First-principles data

formula  space group  system  theory  remark  result
Al₂Ge₂O₇  #14  p-type carriers  HSE06 + SOC  -  (PF/τ)_max (300 K) 31 ×10¹⁰ W/(m K² s); (PF/τ)_max (600 K) 44 ×10¹⁰ W/(m K² s); (PF/τ)_max (900 K) 47 ×10¹⁰ W/(m K² s)
trinickel boride  #63  -  DFT-r2SCAN  -  average phonon frequency of the Ni atoms 211 cm^-1; average phonon frequency of the B atoms 486 cm^-1
KB5O6(OH)4·2H2O  Aea2  -  r2SCAN and r2SCAN+rVV10  signs depend on the cell's orientation  electronic contribution to the electro-optic coefficient r42 0.00 pm/V; electronic contribution to the electro-optic coefficient r23 0.00 pm/V; electronic contribution to the electro-optic coefficient r33 0.13 pm/V; electronic contribution to the electro-optic coefficient r51 -0.05 pm/V; electronic contribution to the electro-optic coefficient r13 -0.04 pm/V
Y6PdBr10  P-1  at 600 K  r2SCAN+rVV10  -  frequency below which phonons contribute 50% of κL 23 cm^-1; frequency below which phonons contribute 90% of κL 99 cm^-1
AgMg2AlTe4  I-42m  electrons  r2SCAN + SOC  -  Seebeck coefficient S at T = 600 K and doping concentration 1e+18 cm⁻³ -376 μV/K; Seebeck coefficient S at T = 600 K and doping concentration 1e+19 cm⁻³ -195 μV/K; Seebeck coefficient S at T = 600 K and doping concentration 1e+20 cm⁻³ -120 μV/K; Seebeck coefficient S at T = 600 K and doping concentration 1e+21 cm⁻³ -92 μV/K
beryllium telluride  #166  at T = 600 K  r2SCAN+rVV10  -  lattice thermal conductivity (kL) 8.8 W/mK; isotope-pure lattice thermal conductivity (LTC) 9.0 W/mK; lattice thermal conductivity κL for 100 nm grains 5.8 W/mK; phononic thermal diffusivity 5.2 mm²/s; CV per unit volume 1.68 MJ/(m³ K); heat-capacity-weighted anharmonic phonon linewidth as a percentage of frequency 3.1
Nb3Si  I-4  at 600 K  DFT-r2SCAN  -  third-order force as a percentage of the second-order force for classical thermal displacements 18; Γ_4ph as a percentage of Γ_total for heat-carrying phonons 6; percentage contribution of tunneling to thermal conductivity 7
Cs2C2O4  P21/c  -  DFT-r2SCAN  -  electron polaron coupling constant α 10.8; mean polar LO phonon energy 25 meV
NaLi2Sb  Fm-3m  -  DFT-r2SCAN  -  band center of the strongest IR absorption 138 cm^-1; intensity of the strongest infrared line 569 km/mol; infrared intensity sum 1000 km/mol; frequency of the highest polar LO mode 310 cm^-1
ZnGeN2  P21/c  -  DFT-r2SCAN  -  r.m.s. amplitude of vibration of nitrogen parallel to the a axis at 298 K 0.069 Å; b-axis RMS displacement of N at 298 K 0.067 Å; √⟨u_c²⟩ of N at 298 K 0.066 Å
Cu₃VTe₃Se  #160  -  DFT-r2SCAN  -  V–Se nearest-neighbor distance 2.34 Å; Cu–Se nearest-neighbor distance 2.40 Å; Cu–Te nearest-neighbor distance 2.56 Å
ordered In₀.₇₅Al₀.₂₅As  #215  -  DFT-r2SCAN  -  fixed-lattice el-ph contribution to dE_g/dT at room temperature -0.24 meV/K; electron-phonon zero-point renormalization of the band gap (fixed lattice) -33 meV; explicit electron-phonon contribution to the Eg shift at room temperature (zero-point plus thermal) -88 meV
Cd₂ZnTe₃  #9  -  r2SCAN+rVV10  -  vibrational Helmholtz energy A_vib at 50 K 19 meV atom⁻¹; vibrational Helmholtz energy A_vib at 100 K 11 meV atom⁻¹; vibrational Helmholtz energy A_vib at 200 K -19 meV atom⁻¹; vibrational Helmholtz energy A_vib at 298 K -61 meV atom⁻¹; vibrational Helmholtz energy A_vib at 600 K -232 meV atom⁻¹; vibrational Helmholtz energy A_vib at 1000 K -520 meV atom⁻¹
Ca4P2Te  I-42d  -  r2SCAN and r2SCAN+rVV10  signs depend on the cell's orientation  electronic contribution to the electro-optic coefficient r41 -0.35 pm/V; electronic contribution to the electro-optic coefficient r63 -0.35 pm/V
ReO3F  P2/c  at 300 K  r2SCAN+rVV10  -  a-axis phonon thermal conductivity κph 3.3 W/mK; lattice thermal conductivity along the b axis 0.93 W/mK; lattice part of the thermal conductivity along c 0.89 W/mK
FeRuO₄  #14  -  r2SCAN+U and HSE06  -  frequency of the highest polar LO mode 781 cm^-1